Within PBE0-D3(BJ)/SMD//B3LYP-D4 with 12 explicit outer waters, the aqueous equilibrium [Ca(C5H7O2)(H2O)5]⁺ ⇌ [Ca(C5H7O2)(OH)(H2O)3] + H2O + H⁺ (ligand, in any protonation state: acetylacetonate) (remark: the same calculation in ωB97M-V/SMD missed its lab check; the method's mean absolute error on like measurements is 2.2 log units) is found to have an acid dissociation constant (pKa) at 25 °C of 10.7.
a single Cu adatom on monolayer WSe2 under 3% of biaxial tension was studied in r2SCAN+rVV10 (remark: this method missed its lab check on metal adatoms), where its adatom adsorption energy, E_ads = E(slab+atom) − E(slab) − E(atom) equals -1.427 eV.
a freestanding (101)-oriented tetragonal Hf0.5Zr0.5O2 (P42/nmc) thin film with a thickness of 2 cation layers (indexed with a = 3.6 Å, b = 3.6 Å, c = 5.2 Å, Hf and Zr on alternating planes, each surface with 4 × (2 F in place of one O) per 45 Å²) was studied in one-shot HSE06 on r2SCAN+rVV10 orbitals and geometries (remark: not checked against measurements; the film left that phase as it relaxed, and what it became depends on the search; the k-mesh can miss a band edge), where its ionization energy (IE) on the side with the higher vacuum energy equals 10.60 eV, its ionization energy of the surface with the lower vacuum level equals 10.55 eV, its χ (face with higher E_vac) equals 3.97 eV and its electron affinity χ at the face with the lower vacuum level equals 3.93 eV.
The band of the torsion of CH3 bonded to three Ru (one mode per cell) at the reacting site after the step NMe2* → NMe* + CH3* (earlier: NMe2 is adsorbed alone) on bare (0001)-oriented Ru (slab model with a cell area of 1.0 nm²) was studied in rev-vdW-DF2 (remark: such values missed their lab check in r2SCAN+rVV10; the product may have lower forms), where its harmonic normal-mode frequency equals 474 cm-1.
Within ωB97M-V//ωB97X-D3(BJ), the product complex of the gas-phase ligand exchange SiHCl(CH3)2 + Al(CH3)3 → SiH(CH3)3 + Al(CH3)2Cl (singlet) (remark: not checked against measurements) is found to have a H_rel (298 K, separated reactants as zero) of -103.8 kJ mol⁻¹.
Within r2SCAN meta-GGA, a Ga atom (bonded to 4 O; 3.46 Å from the defect) at an O vacancy holding two H (charge +2; as one H on metal and a hydroxyl; the missing O was bonded to 3 Ga; nearest metals Ga at 1.8 Å, Ga at 2.3 Å, Ga at 2.7 Å, Ga at 3.0 Å and Ga at 3.0 Å) in a-InGaO (In:Ga = 1:2) (remark: such values missed their lab check; a learned potential made the glass) is found to have a ⁷¹Ga quadrupole coupling C_Q (eQV_zz/h) of -16.8 MHz and an asymmetry parameter η of the electric field gradient tensor of 0.53.
SiHCl2 on IrSi(011) (axes b < a < c), Si termination, precovered with 5.1 F per nm² (periodic surface cell of 1.57 square nanometres) was studied in r2SCAN+rVV10//rev-vdW-DF2 (remark: the same calculation in rev-vdW-DF2 missed its lab check on clean surfaces; an adsorbed state may be short-lived), where its ΔE_ads relative to the clean surface (positive = weaker adsorption) equals 0.37 eV.
Within HISS, a substitutional Bi impurity at the Al site in alpha-alumina [R-3c, #167] (net spin 1 μB at charge -1 and 0 μB at charge -2) (remark: this method missed its lab check) is found to have a (-1/-2) double acceptor level above the valence band of 7.94 eV and a (-1/-2) double acceptor level below the conduction band of 1.51 eV.
Within harmonic transition-state theory on rev-vdW-DF2, the reaction Hf(CH3)2(NH3)Cp2* → Hf(CH3)2Cp2* + NH3* on Hf/N-terminated HfN(100) (remark: this method missed its lab check on barriers; an adsorbate's ring lies on the surface, and has nearly left its metal; no saddle was found on the path) is found to have a log10 of the forward rate constant in s⁻¹ at 200 °C of 5.9, a log10 of the forward rate constant in s⁻¹ at 300 °C of 7.4 and a log10 of the forward rate constant in s⁻¹ at 400 °C of 8.5.
An O atom (bonded to 3 Ga; 3.60 Å from the defect) at interstitial H (charge +1; as a hydroxyl; nearest metals Ga at 2.5 Å, Ga at 2.6 Å, Ga at 2.6 Å, Zn at 2.7 Å and In at 2.8 Å) in amorphous 2:3:1 indium-gallium-zinc oxide was studied in LAK on r2SCAN geometries (remark: such values missed their lab check; a learned potential made the glass), where its ¹⁷O quadrupole coupling constant (C_Q) equals 4.05 MHz.
The N_O–Li_i center in α-quartz silicon(IV) oxide [P3_221, No. 154] (defect charge -1, electron spin 1/2, point symmetry ~C1) was studied in r2SCAN on HSE06 geometries (remark: this charge is never the stable one), where its total spin-up minus spin-down population of the Li atoms equals 0.01 electrons, its total spin-up minus spin-down population of the N atoms equals 0.00 electrons, its total spin-up minus spin-down population of the O atoms equals 0.45 electrons and its total spin-up minus spin-down population of the Si atoms equals 0.54 electrons.
Within ωB97M(2) with measured sublimation enthalpies, the reaction 1/3 [CuCl]3(g) + 1/2 CH3CH(CH3)OH(g) → Cu(s) + 1/2 CH3C(CH3)O(g) + HCl(g) (remark: the same calculation in ωB97M-V missed its lab check) is found to have a ΔH_rxn(298 K) of 0.42 eV.
Within r2SCAN with semicore states, a Zn atom (bonded to 4 O at 1.87 to 2.17 Å) in amorphous 2:1:2 indium-gallium-zinc oxide (defect-free, melt-quenched sample 6) (remark: such values missed their lab check; a learned potential made the glass) is found to have a ⁶⁷Zn NQCC (C_Q) of 34.5 MHz.
Within HSE06 on r2SCAN geometries, an O atom (bonded to 2 In and 2 Zn; 2.87 Å from the defect) at interstitial H (charge -1; as a hydroxyl; nearest metals Zn at 2.5 Å, Zn at 2.6 Å, In at 2.7 Å, In at 2.8 Å and In at 2.9 Å) in a-InZnO (In:Zn = 2:1) (remark: such values missed their lab check; a learned potential made the glass; metals trap two of the electrons, and in HSE06 such forms are almost never as stable as charge +1; includes a lasting rearrangement of the glass) is found to have a ¹⁷O quadrupole coupling constant (C_Q) of 2.20 MHz.
The B_C–V_Si center in 4H-carborundum (Si at the h site, C at the k site, total moment 1 μB for q = 0 and 2 μB for q = -1, metastable geometry for q = 0) was studied in DD-r2SCAN (remark: the same atoms are lower as another defect; may be a broken-symmetry spin state; such values missed their lab check), where its photoluminescence linewidth at 0 K for recombination of a conduction-band electron with the defect in charge state 0 equals 0.32 eV and its spectral width of the emission at T = 0 K (h⁺ capture, initial q = -1) equals 0.32 eV.
the homogeneous gas-phase step Co(2,4-pentanedionate)2 + Cl ⟶ Co(CH3C(O)CHC(CH2)O)(2,4-pentanedionate) + HCl (acac: acetylacetonate) was studied in ωB97M-V//ωB97X-D3(BJ), where its Eckart κ(T) for the highest transition state at T = 100 °C equals 1, its Eckart κ(T) for the highest transition state at T = 200 °C equals 1, its Eckart κ(T) for the highest transition state at T = 300 °C equals 1 and its Eckart κ(T) for the highest transition state at T = 400 °C equals 1.
Within HSE06 on r2SCAN geometries, Ni interstitial in hydrogenated amorphous silicon carbonitride (a-SiCN:H, 21 at.% H) (EF = (E_VBM + E_CBM)/2) (remark: not checked against measurements; the glass is a bond-switching model; the guest binds to a flaw of the glass in some cells) is found to have an energetically favoured charge state of 0.00 e.
The etch step (*Ge)2(*GeI)GeI → the surface without it + GeI2(g) (GeI2 leaving, with its neighbour's I; once the site has reacted with 1 I2) on clean Ge(100) surface in the p(2×2) buckled-dimer reconstruction (in-plane supercell area: 1.28 nm2) was studied in RPBE//r2SCAN+rVV10 (remark: r2SCAN+rVV10 missed its lab check on barriers; a structure isn't fully relaxed; for the first to leave a perfect terrace; the products lie above the transition state; the saddle covers only part of the step), where its Ea equals 1.57 eV.
a single Ag adatom at a B step (with a triangular microfacet) of Au(111) was studied in transition-state theory on r2SCAN+rVV10 (remark: this method missed its lab check on barriers), where its single-path rate of adatom descent at the step via the hopping mechanism at 25 °C equals 4.5e+06 s⁻¹, its single-path rate of adatom descent at the step via the hopping mechanism at 100 °C equals 5.9e+07 s⁻¹, its single-path rate of adatom descent at the step via the hopping mechanism at 250 °C equals 1.1e+09 s⁻¹ and its single-path rate of adatom descent at the step via the hopping mechanism at 400 °C equals 5.6e+09 s⁻¹.
A Ti atom (bonded to 4 I, and to Si of the surface) of intact adsorbed TiI4 on pristine p(2×2)-reconstructed Si(100) with buckled dimers (coverage = 0.85/nm2) was studied in HSE06 ΔSCF on r2SCAN+rVV10 geometries (remark: its lab check passed, but had no case like this; its calibration, in a metal, may not carry over; at best metastable, as a reacted form is lower; less sure, as electrons probably drifted into a level that the hole pulls down; about the mean of a spin-split line; less sure for a transition metal in a compound), where its Ti 2p3/2 core-level binding energy (CLBE, from the surface's pre-adsorption vacuum level, aligned to one measured peak) equals 459.51 eV.
HF2⁻ cleavage of Si-C in SiF3-CH2Cl(aq), a cluster model of a low-κ film as made or after plasma (3 extra explicit H2O, [etchant] = 1 M, associative pathway) was studied in ωB97M-V/SMD//B3LYP-D4 (remark: this method missed its lab check), where its electronic energy of the pre-reaction complex with respect to the separated reactants equals -23.9 kJ mol⁻¹, its electronic energy of INT1 (adduct) relative to the isolated reactants equals -83.3 kJ mol⁻¹, its ΔE_TS2 vs. isolated reactants, Si-F formation + H transfer equals -64.5 kJ mol⁻¹, its electronic energy of the second intermediate (adduct) relative to the isolated reactants equals -91.1 kJ mol⁻¹, its electronic energy of transition state 3, in which Si-C breaks and 2 H are transferred, measured from the separated reactants equals 7.6 kJ mol⁻¹ and its E_elec(PC) rel. to isolated reactants equals -223.1 kJ mol⁻¹.
Within HISS, C on Si's site near the interface of SiO2 on the polar faces of 4H-SiC (model 3) (6.4 Å into the 4H-SiC from interface 2, the C face, (000-1), of 4H-SiC against SiO2, at a site bonded to 4 C, Fermi level at the VBM of 4H-SiC, against graphite and Si) (remark: one site in one model; not checked against measurements) is found to have a ΔEf, charge state 0 of 4.33 eV.
Within LAK on r2SCAN geometries, a Zn atom (bonded to 3 O and 1 H; to 4 O without the defect; 1.83 Å from the defect) at an O vacancy holding one H (charge +1; as H on metal; the missing O was bonded to 1 In, 1 Ga and 2 Zn; nearest metals Ga at 1.8 Å, Zn at 2.0 Å, In at 2.5 Å, Zn at 2.6 Å and Ga at 3.2 Å) in amorphous In-Ga-Zn oxide (In:Ga:Zn = 1:1:4) (remark: such values missed their lab check; a learned potential made the glass) is found to have a ⁶⁷Zn NQCC (C_Q) of -24.1 MHz.
Within LAK on r2SCAN geometries, an In atom (bonded to 7 O; 3.65 Å from the defect) at an O vacancy with one H 2.1 Å away (charge -1; as H on metal; the missing O was bonded to 3 In; the metals nearest to the vacant site are In at 1.6 Å, In at 1.8 Å, In at 2.1 Å, In at 3.6 Å and In at 3.8 Å) in a-In2O3 (remark: such values missed their lab check, which had only other elements; a learned potential made the glass; it may ionize in a larger cell; metals trap two of the electrons, and in HSE06 such forms are almost never as stable as charge +1) is found to have a QCC C_Q for In-115 of 104 MHz.